Task: estimate the GGA-PBEsol result for wurtzite GaN alloyed with Zn and Ta at 33.3% and 16.7% of the cation sites, respectively (stress-free, one quasi-random Ga24Zn16Ta8N48 cell, single domain) (remark: the same calculation in r2SCAN+rVV10 missed its lab check).
Answer: piezoelectric constant d33 8.8 pm/V, piezoelectric constant d31 -3.4 pm/V, piezoelectric constant d15 -2.7 pm/V and piezoelectric constant d33,f of a clamped film (along c) 5.92 pm/V

Q: What does HSE give for wurtzite ZnO with Sr on 25% of the cation sites (stress-free, one quasi-random Zn36Sr12O48 cell, single domain) (remark: the same calculation in r2SCAN+rVV10 missed its lab check; uncertain, as one strain is very soft)?
A: The piezoelectric constant d33 is 20.6 pm/V, the piezoelectric constant d31 is -10.0 pm/V and the piezoelectric constant d15 is -15.1 pm/V.

Task: estimate the r²SCAN result for the polar Pca2₁ phase of Hf₀.₅Zr₀.₅O₂ with 6.25 cat.% Cr and compensating vacancies on 1.56% of O sites (stress-free, one quasi-random Hf15Zr15Cr2O63 cell, single domain, axis 1 the long one and 3 along the polarization as counted from fluorite) (remark: not checked against measurements).
Answer: piezoelectric constant d33 -2.6 pm/V, piezoelectric constant d31 -3.4 pm/V, piezoelectric constant d32 -1.6 pm/V, piezoelectric constant d15 -3.9 pm/V, piezoelectric constant d24 6.6 pm/V and piezoelectric constant d33,f of a clamped film (along c) -4.04 pm/V

Task: estimate the HSE result for wurtzite AlN with Sc on 41.7% of the cation sites, with the dopants filling adjacent basal planes in turn (stress-free, Al28Sc20N48 cell, single domain).
Answer: piezoelectric constant d33 12.8 pm/V, piezoelectric constant d31 -5.2 pm/V, piezoelectric constant d15 -4.2 pm/V and piezoelectric constant d33,f of a clamped film (along c) 7.20 pm/V